Calculated properties

Lanthanum substituting for hafnium (La_Hf) in baddeleyite-type hafnium(IV) oxide (charge +1, spin 1, about C1 symmetry, nucleus: Hf with 7 O at 2.02 to 2.45 Å, 2.05 Å from the atom with the most spin) was studied in HSE06 (remark: a lower, rearranged state exists; the isotropic part lacks core polarization), where its principal ¹⁷⁷Hf hyperfine value (smallest in size) equals -10.7 MHz, its principal ¹⁷⁷Hf hyperfine value (middle in size) equals -11.2 MHz and its principal ¹⁷⁷Hf hyperfine value (largest in size) equals -12.5 MHz.